Simulation summary

HAlO2, atomically thin sheet, uniaxial strain of +2.4% in the sheet plane, transverse to the shortest primitive vector, no Poisson relaxation; revPBE; hole effective mass mh* harmonically averaged over directions 0.778 m_e; E_strained − E_unstrained 3.545 meV per atom; in-plane uniaxial stress (+ tensile, − compressive) 3.345 N/m
rhombohedral CdGeO3 (space group #167), (0001)-plane biaxial strain: +2%, cell clamped out of plane; r2SCAN; hole effective mass mh* harmonically averaged over directions 2.061 m_e; E_strained − E_unstrained 13.66 meV per atom; mean in-plane stress σ∥ (positive = tensile) 10.42 GPa
rhombohedral ScInY2O6 (space group #146); PBE (remark: doubtful); hole effective mass mh* harmonically averaged over directions 2.992 m_e
wurtzite SiGe (space group P63mc), +1.5% biaxial strain in the (0001) plane; GFN1-xTB (tight binding); hole effective mass mh* harmonically averaged over directions 0.225 m_e; E_strained − E_unstrained 5.112 meV per atom; mean in-plane stress σ∥ (positive = tensile) 2.305 GPa
monoclinic In2Si2O7 (space group #12), +1.2% uniaxial deformation along [100]; PBEsol (remark: doubtful); hole effective mass mh* harmonically averaged over directions 1.970 m_e
HfZr2SiO8 (space group I-42m), on the lattice of HfZr2TiO8; optB88-vdW; hole effective mass mh* harmonically averaged over directions 2.056 m_e
monoclinic LuGa3O6 (space group #8); RPBE; hole effective mass mh* harmonically averaged over directions 1.066 m_e
MgZnO2 (space group R3m), at 6 GPa; r2SCAN; hole effective mass mh* harmonically averaged over directions 0.928 m_e